Simulation summary

Compound, Symmetry, Case, Functional, Remark, Result
ordered Hg0.25Cd0.75Se, "P-43m, no. 215", -, derived from G₀W₀@HSE06, -, G0W0 correction to the HSE06 band gap 0.34 eV
BeAl2SiN4, "I-42m, no. 121", -, AFQMC on cohesion (against r²SCAN), -, AFQMC correction to the cohesive energy 0.00 eV atom⁻¹
Pr3Ge2Si2, Immm, (112) surface, DFT-r2SCAN, -, γ_surf 0.86 J/m^2
NaBiHf2O6, "Pmn21, no. 31", -, DFT-HSE06, -, calculated bandgap energy 4.42 eV
Hf4NiSi, "P4/mcc, no. 124", -, DFT-r2SCAN, the magnetic order is undecided, magnetization M 0.07 μ_B/atom
HfCo2B2, "I4/mmm, no. 139", compare: mixture, RPBE against the same mixture relaxed again, -, RPBE reaction energy for formation from the competing phases -60 meV/atom
ordered ScTe0.5S0.5(01-18), "R3m, no. 160", -, DFT-r2SCAN, -, γ_surf 0.82 J/m^2
LaRhGe, "P21/c, no. 14", -, the RPA on formation and cohesion (on r²SCAN's orbitals), -, RPA-calculated E_form -0.843 eV atom⁻¹
FeCoB2, "Pmc21, no. 26", -, DFT-r2SCAN, the magnetic order is undecided, "maximum atomic magnetic moment μ_max 1.76 μB; saturation magnetic polarisation Js 0.00 T; unsigned degree of spin polarisation at EF 0.00 %; lowest energy among non-FM spin configurations, referenced to FM -3 meV per magnetic atom"
GdMgNi4, F-43m, -, DFT-r2SCAN, -, G 61 GPa; modulus of elasticity 159 GPa
NaSbTeO6, Imma, -, DFT-r2SCAN, -, formation energy from the elements -1.43 eV atom⁻¹
Mg2ZrO4, "P4322, no. 95", -, DFT-r2SCAN, -, magnetization M 0.00 μ_B/atom
strontium phosphinate, "C2/c, no. 15", -, derived from diffusion Monte Carlo on cohesion (with LDA's fixed nodes) and from the RPA on formation and cohesion (on r²SCAN's orbitals), -, amount by which the random phase approximation underestimates the cohesive energy 0.21 eV atom⁻¹
h-triiron tetraoxide, "Cmcm, no. 63", "u: 5.2, double counting: following, bands: pbesol, kelvin: 600", "PBEsol+DMFT at 600 K with U = 5.2 eV, paramagnetic", probably too wide, energy gap from paramagnetic DMFT 2.56 eV
ScRhSe, "F-43m, no. 216", -, DFT-r2SCAN, -, magnetization M 0.00 μ_B/atom
YBi(BO3)2, "R-3, no. 148", -, DFT-r2SCAN, -, average volume per atom 12.4 Å^3/atom